Computed values

According to DFT-PBEsol, MgScAgNi [F-43m] (on the lattice of MgScPdNi) has a density of states within about 0.2 eV of the Fermi energy of 0.646 states/eV per atom, an avg. Fermi velocity v<sub>F</sub> of 5.492 10⁵ m/s, a largest atomic spin magnetic moment of 0.000 μ_B, an orientationally averaged unscreened plasma frequency of 5.890 eV and a product of resistivity and electron mean free path, averaged over directions of 8.553 10⁻¹⁶ Ω m².